We ran full matrix elements in PBEsol, on HSE06's bands on BeP2 (P2_1/c) (carriers: electrons) and found that its μe from full e–ph matrix elements is 420 cm²/Vs.